Calculated properties

## TaW$_{2}$Mo (010) surface in Immm, 4.5 Å thick film
LDA results
theoretical VBM–CBM gap: 0.0 eV

## CdHg2Te3 in I-4m2, (100) surface, 4.6 Å film
HSE06 results
theoretical VBM–CBM gap: 2.1 eV

## CsAuTe$_{2}$Se (110) surface in C2/c, 11.6 Å thick film
HSE06 results
theoretical VBM–CBM gap: 0.9 eV

## NbPt$_{6}$Ni$_{2}$, (100)-oriented film, ~11 Å thick, indexed on the ordered crystal's axes, outermost Pt replaced by Pd
r2SCAN results
theoretical VBM–CBM gap: 0.0 eV

## Ag2Cu7 in R-3, (11-20) surface, 4.6 Å film
HSE06 results
theoretical VBM–CBM gap: 0.0 eV

## HfV$_{2}$SnS$_{8}$ in Pm, 2D form, 1 layer thick
HSE06+D3(BJ) results
remark: doubtful
theoretical VBM–CBM gap: 0.2 eV

## SrMg3ZnO5 in Cm
LDA results
theoretical VBM–CBM gap: 2.6 eV

## Sc$_{2}$TeSeCl$_{2}$ in C2/c
r2SCAN+D3(BJ) results
theoretical VBM–CBM gap: 1.1 eV

## Cu$_{3}$Sn, (111)-oriented film, thickness: approx. 9 Å
HSE06 results
theoretical VBM–CBM gap: 0.0 eV

## Sc$_{2}$As$_{2}$STe$_{5}$, 2D form
HSE06 results
theoretical VBM–CBM gap: 0.8 eV

## Rb$_{2}$NiH$_{4}$ (100) surface in I4/mmm, 14.6 Å thick film
HSE06 results
theoretical VBM–CBM gap: 2.8 eV

## Be4SbAsN6 in Cm
r2SCAN results
theoretical VBM–CBM gap: 3.1 eV